HSE06 predicts that ordered Mg0.5Hg0.25Zn0.25Se [No. 121] has a computed direct band gap of 2.09 eV, a computed E_gap with SO coupling of 1.96 eV, a calculated density of 5.00 g/cm^3 and a ΔE vs. competing phases of 11 meV atom⁻¹.